Calculated properties

[EAM (force field)] CuPd3Pt2 in P4/mmm, No. 123, (110) face, film 5.8 angstroms in thickness: surface energy γ = 1.89 J m-2
[rigid-ion Morse (force field)] GeO8Sc4 in C2/m, No. 12, (100) face, film 5.0 angstroms in thickness: surface energy γ = 1.48 J m-2
[DFT (PBEsol)] Al2Pd in Fm-3m, No. 225, (110) face, film 14.6 angstroms in thickness: surface energy γ = 1.44 J m-2
[AM05] Ru in R-3m, No. 166, (11-20) face, film 6.7 angstroms in thickness (remark: doubtful: it includes the strain energy of another functional's geometry): surface energy γ = 3.70 J m-2
[hybrid DFT (HSE06)] CdPb3SeTe3 in Amm2, No. 38, (010) face, film 13.2 angstroms in thickness (remark: doubtful: the cell's symmetry or starting geometry may have kept it from a lower structure): surface energy γ = 0.39 J m-2
[rVV10] AgAuInPd in I-4m2, No. 119, (100) face, film 10.4 angstroms in thickness (remark: doubtful: it includes the strain energy of another functional's geometry): surface energy γ = 1.04 J m-2
[hybrid DFT (HSE06)] BaSr2Ca4 in P3m1, (11-20) surface, 10.0 Å film (remark: doubtful: it includes the strain energy of another functional's geometry): surface energy γ = 0.40 J m-2
[HSE12s+SOC] Mg2Cd2ZnS5 in Imm2, (100) surface, 6.0 Å film (remark: doubtful: it includes the strain energy of another functional's geometry): surface energy γ = 0.55 J m-2
[mBEEF] Ir4Rh in R-3m, No. 166, (10-11) face, film 9.3 angstroms in thickness (remark: doubtful: it includes the strain energy of another functional's geometry): surface energy γ = 3.05 J m-2
[DFT (PBEsol)] CrFe2Pd8 in C2/m, No. 12, (001) face, film 11.6 angstroms in thickness (remark: not the ground state): surface energy γ = 2.03 J m-2
[hybrid DFT (HSE06)] Fe6Ga in R-3m, No. 166, (0001) face, film 5.7 angstroms in thickness (remark: doubtful: it includes the strain energy of another functional's geometry): surface energy γ = 2.59 J m-2
[DFT (LDA)] CrNb3 in Fm-3m, No. 225, (110) face, film 6.7 angstroms in thickness (remark: doubtful: it includes the strain energy of another functional's geometry): surface energy γ = 2.66 J m-2
[DFT (PBEsol)] CaO3Sn in Cmcm, No. 63, (110) face, film 12.0 angstroms in thickness: surface energy γ = 1.56 J m-2
[DFT (PBEsol)] Ge2La3Pt4 in C2/m, No. 12, (010) face, film 6.5 angstroms in thickness: surface energy γ = 1.34 J m-2
[PET-MAD-S 1.6 (machine-learned potential)] Pb6S2SeTe3 in C2/m, No. 12, (010) face, film 19.7 angstroms in thickness: surface energy γ = 0.36 J m-2
[r2SCAN+SOC] Pd2Ta in I4/mmm, No. 139, (001) face, film 16.7 angstroms in thickness: surface energy γ = 2.19 J m-2